1. Hg₃Zn₃Se₅Te (P3m1): r²SCAN lowest optical phonon at the zone centre (negative if imaginary) 16.17 cm⁻¹
2. Sn₃S₅Se (P31m), +1.5% biaxial strain in the (0001) plane: PET-OMAD-S+D3(BJ) (machine-learned potential) energy relative to the unstrained cell 3.883 meV/atom, mean in-plane stress, positive in tension 1.883 GPa